First-principles data

When the V_C^× defect (site 2 of 3) in Ge4Si5C3 (space group P3m1) (supercell of 36 atoms) is calculated with r2SCAN meta-GGA, the maximum displacement of a host atom from its unrelaxed position is 0.339 angstrom.

When the (001) facet of NiSb2 (nickel diantimonide) (space group Pa-3) (6.2 Å thick film) is calculated with PBEsol+DMFT, the largest persistent d-electron local moment in the paramagnet is 0.031 μ_B, the max. instantaneous d moment is 0.952 μ_B and the mass enhancement m*/m is 1.096.